First-principles data

Within r2SCAN+rVV10, ordered Hg0.5Cd0.5S [#122] (T = 300 K) is found to have a κ_L along a in a single 100 nm grain of 0.59 W/m-K, an intragrain lattice thermal conductivity along b for a grain size of 100 nm of 0.59 W/m-K and a phonon thermal conductivity in the c direction inside one 100 nm grain of 0.64 W/m-K.
HfVO4 [#12] (T = 600 K) was studied in r2SCAN+U, where its κ_L along a in a single 100 nm grain equals 2.6 W/m-K, its intragrain lattice thermal conductivity along b for a grain size of 100 nm equals 3.9 W/m-K and its phonon thermal conductivity in the c direction inside one 100 nm grain equals 2.4 W/m-K.